Calculated properties

Crystal & Case & Method & Remark & Base-10 logarithm of the equilibrium fractional coverage of the intact adsorbate at 400 °C, without reactions \\
\hline
clean ruthenium (0001) surface & MoO2Cl2 adsorbed on a full inhibitor layer of trimethoxy(propyl)silane (bound by Si(nPr)(OMe)3 → SiC6H15O3* + ½ H2; 1.9 per nm²), less one molecule per cell,, 1.57 nm² supercell, gas pressure 10 Pa & transition-state theory on r2SCAN+rVV10 & not checked against measurements; with estimated vibrations & 0.0 \\